formula, system, theory, remark, result
the aqueous cleavage of the Si-N bond of Si(NH2)2F-NHSiH3 (a cluster model of silicon nitride) by H2PO4⁻, "3 further explicit waters, etchant at 1 mol/L, associative path", ωB97M-V/SMD//B3LYP-D4, "this method missed its lab check; the change with temperature is unreliable; probably overstates the barrier, as another protonated group would leave first; rough, as its top isn't a saddle; ωB97M-V's Si-N barriers are far below those from measured etch rates", "effective activation Gibbs energy at 80 °C (maximum rise above the lowest preceding minimum, reactants included) 48.0 kJ mol⁻¹; base-10 logarithm of the per-bond Eyring rate in s⁻¹ at 80 °C and an etchant concentration of 1 mol L⁻¹ 5.8; effective activation Gibbs energy at 160 °C (maximum rise above the lowest preceding minimum, reactants included) 54.2 kJ mol⁻¹; base-10 logarithm of the per-bond Eyring rate in s⁻¹ at 160 °C and an etchant concentration of 1 mol L⁻¹ 6.4"
the gas-phase dissociative electron attachment e⁻ + RhCp(PMe3) → Rh(PMe3) + Cp⁻, -, r2SCAN-D4//ωB97X-D3(BJ), not checked against measurements; a ground state's spin is unsure, thermochemical threshold at 0 K 1.37 eV